DFT results

Task: estimate the rev-vdW-DF2 result for 1,3-cyclohexadiene on Ru(0001) at a precoverage of 7.9×10¹⁴ CO cm⁻² (1.02 nm² cell, chd: 1,3-cyclohexadiene).
Answer: closest C(ads)–Ru(surf) contact 2.14 Å, closest H(ads)–Ru(surf) contact 1.81 Å, longest C-C bond length in the adsorbate 1.51 Å and internal C-H bond length of the adsorbate 1.21 Å

Q: What does rev-vdW-DF2 give for EtCp adsorbed on Al/Ru-terminated RuAl(110)?
A: The closest C(ads)–Ru(surf) contact is 2.12 Å, the closest C(ads)–Al(surf) contact is 2.41 Å and the longest C-C bond length in the adsorbate is 1.52 Å.

Q: What does r2SCAN+rVV10 give for CO on unpassivated RuO₂(110) (molecular adsorption, coverage 0.85 nm⁻²) (remark: the slab's magnetism is unchecked; the slab's magnetism is probably much exaggerated)?
A: The shortest bond length between an C atom of the adsorbate and an Ru atom of the surface is 1.88 Å and the maximum adsorption-induced C–O bond length change is 0.015 Å.